Calculated properties

1. Sc2PdGe in Fm-3m: r²SCAN calculated band gap 0.00 eV
2. perovskite SmGaO3: HSE06 (remark: 4f levels left out) calculated band gap 5.70 eV
3. Ca5(PO4)3F in P63/m, No. 176: HSE06 calculated band gap 7.48 eV
4. RbLiHgTe2 in I-4m2, No. 119: DD-r2SCANH with spin-orbit coupling calculated band gap 1.50 eV
5. SrCaGe in Pnma: TASK calculated band gap 1.31 eV
6. In2TeS2 in I41md, No. 109: HSE06 calculated band gap 2.50 eV
7. RhSbS in P213, No. 198: HSE06 calculated band gap 1.50 eV
8. Na2HgPb in Cmcm: r2SCAN+rVV10 calculated band gap 0.00 eV
9. Mg2SnSe4 in Pnma: HSE06 calculated band gap 2.40 eV
10. Rb2PO3F in Pnma, No. 62: HSE06+D3 calculated band gap 6.38 eV
11. BaZnS2 in Pnma, No. 62: HSEsol calculated band gap 2.76 eV
12. K4Ti2(O2)2F8·H2O in C2/c, No. 15: HSE06 calculated band gap 4.67 eV
13. cubic GeTe in Fm-3m, No. 225: r²SCAN calculated band gap 0.19 eV [observed: GeTe (amorphous): optical gap 0.7 eV (amorphous)]
14. Sr8Bi5I in I-4: HSE06 calculated band gap 1.15 eV
15. SrTiTeO6 in P312: DD-RSH-CAM with spin-orbit coupling calculated band gap 6.14 eV
16. CoRu3 in Pm-3m, No. 221: r²SCAN calculated band gap 0.00 eV